Simulation summary

formula  symmetry  system  functional  remark  chlorine adsorption energy ΔE$_{ads}$ per adatom (referenced to ½ Cl$_{2}$, negative if favorable, without zero-point correction) [eV]
cubic tungsten  Im$\bar{3}$m  isolated 1.12 nm thick (110) slab, 5 atomic layers, with 7 Cl atoms/nm² adsorbed in an ordered layer on the top face  PBEsol on rescaled r²SCAN geometries  not checked against measurements; the adsorbed atoms are so close that they probably repel and overlap  -2.66
tetragonal tungsten disilicide  I4/mmm  isolated 1.14 nm thick (110) slab, 5 atomic layers, with 5.6 Cl atoms/nm² adsorbed in an ordered layer on the top face  PBEsol on rescaled r²SCAN geometries  not checked against measurements  -2.18
WC  P-6m2  free-standing 1.28 nm thick (0001) film, 9 atomic layers, both faces W-terminated, with 6.8 Cl atoms/nm² adsorbed in an ordered layer on the top face  r²SCAN  not checked against measurements; the adsorbed atoms are so close that they probably repel and overlap  -2.65